Simulation summary

## intermetallic Ni2Co3Pd (No. 187), -1% (11-20) biaxial strain
vdW-DF-C09 results
average DOS within approximately ±0.2 eV of the Fermi level: 1.075 states/eV per atom
degree of spin polarisation around E_F: -70.37 %
largest atomic spin magnetic moment: 1.745 μ_B

## scandium hafnium tantalum oxide (ScHfTaO6) (No. 102), under uniaxial strain of +1.5% in the [100] direction
CAM-B3LYP results
computed minimum direct band gap: 8.417 eV

## GeSi7 (Pmm2), +3% uniaxial strain along [001], other dimensions held
GFN1-xTB (tight binding) results
E(ε) − E(0): 7.513 meV per atom
uniaxial stress σ (positive in tension): 3.514 GPa

## beryllium mercury lead arsenide (BeHgPb2As4) (No. 121)
PET-MAD-S 1.6 (machine-learned potential) results
lowest ω_opt(Γ) (< 0 if imaginary): 40.98 cm⁻¹